First-principles data

HfO2, recoiling O atom, monoclinic baddeleyite structure, axes a < b < c, β = 99°, bonded to 3 Hf, 192-atom cell at 0 K, kicked along [0.28 -0.91 -1], 45° from pointing at a bonded neighbour, on a line that passes 0.3 Å from the O atom 2.5 Å ahead, one trajectory after a recoil of 39.1 eV by r2SCAN molecular dynamics -> number of vacant Hf sites left 0.00, number of vacant O sites left 1, number of atoms left out of place (interstitial, shifted or on another element's site) 2, number of atoms that took a like atom's site 1, final distance of the struck atom from its site 0.2 Å